Calculated properties

crystal & case & theory & remark & Q$_{Bader}$ of Ta (ground state) [e] & final-state Bader charge of Ta, including the core-hole charge [e] \\
\hline
distorted cubic TaN(100) without adsorbates & surface Ta atom (bonded to 5 N, and to O of the adsorbate; 0.1 Å below the adsorbate-free surface's top heavy atom) beside reacted N2O (split into N2 (on Ta) and O (on Ta)), surface coverage 0.65 nm⁻² & r2SCAN on r2SCAN+rVV10 geometries & the thin slab distorts; the surface is metastable, as it has a lower form; other products may be lower & 2.45 & 2.07 \\